DFT results

## K2ZrO3 [Pnma], Ca substituting for K, 1 in 8
r²SCAN results
average distance from the dopant site to its 6 nearest neighbors: 2.580 angstrom
relative variation of the volume per atom: 4.066 %

## ordered HfS0.5Se0.5Te [P3m1], La at the Hf position (site 2 of 4), site fraction 1/12
PBE+D3(BJ) results
average distance from the dopant site to its 6 nearest neighbors: 3.241 angstrom
relative variation of the volume per atom: 3.207 %

## In3AlS6 [R3], Hg substituting for In (site 1 of 3), 1 in 9
r²SCAN results
remark: doubtful
average distance from the dopant site to its 6 nearest neighbors: 2.928 angstrom

## In2GaAl3N6 [P3m1], Se at the N position (site 6 of 6), 16.7% Se-doped
DFT-LDA results
average distance from the dopant site to its 6 nearest neighbors: 2.778 angstrom
relative variation of the volume per atom: 22.24 %

## Ni4TiSiO8 [F-43m], Sb at the Ni position, site fraction 1/8
GGA-PBEsol results
average distance from the dopant site to its 6 nearest neighbors: 2.239 angstrom
relative variation of the volume per atom: 5.908 %

## ilmenite-type MgMnO3, Au at the Mg position, site fraction 1/8
GGA-PBEsol results
remark: doubtful
average distance from the dopant site to its 6 nearest neighbors: 2.215 angstrom

## LaBi2FeO6 [R3], Mg at the Bi position (6-fold site), site fraction 1/8
GGA-PBEsol results
average distance from the dopant site to its 6 nearest neighbors: 2.180 angstrom
relative variation of the volume per atom: 0.204 %

## pyrite-type MgF2, Cu at the Mg position, 25% Cu-doped
GGA-PBEsol results
average distance from the dopant site to its 6 nearest neighbors: 2.053 angstrom
relative variation of the volume per atom: 1.488 %

## TlAlF4 [I4/mcm], Si at the Al position, site fraction 1/4
GGA-PBE results
average distance from the dopant site to its 6 nearest neighbors: 1.717 angstrom
relative variation of the volume per atom: 9.784 %

## B1 LiCl, Pt at the Li position, site fraction 1/16
GGA-PBEsol results
average distance from the dopant site to its 6 nearest neighbors: 2.627 angstrom
relative variation of the volume per atom: 2.550 %

## HfWN2 [P-6m2], O at the N position, 25% O-doped
GGA-PBE results
remark: doubtful
average distance from the dopant site to its 6 nearest neighbors: 2.410 angstrom
relative variation of the volume per atom: 2.858 %

## Mg6ZnO7 [R-3m], Cl at the O position (site 2 of 4), 4.76% Cl-doped
GGA-PBE results
average distance from the dopant site to its 6 nearest neighbors: 2.590 angstrom
relative variation of the volume per atom: 7.109 %

## ordered Mg0.625Zn0.375O [R3m], F at the O position (site 3 of 8), 12.5% F-doped
GGA-PBEsol results
average distance from the dopant site to its 6 nearest neighbors: 2.381 angstrom
relative variation of the volume per atom: 11.59 %

## ordered Mg0.6Zn0.4O [R-3m], F at the O position (next to 6 Mg), 20% F-doped
GGA-PBEsol results
average distance from the dopant site to its 6 nearest neighbors: 2.390 angstrom
relative variation of the volume per atom: 24.92 %

## rock-salt KCl, Cu at the K position, site fraction 1/16
r²SCAN results
average distance from the dopant site to its 6 nearest neighbors: 2.905 angstrom
relative variation of the volume per atom: -1.877 %

## ordered Mg0.5Cd0.25Zn0.25O [Pmm2], B at the Zn position, site fraction 1/4
r²SCAN results
average distance from the dopant site to its 6 nearest neighbors: 1.883 angstrom
relative variation of the volume per atom: 1.262 %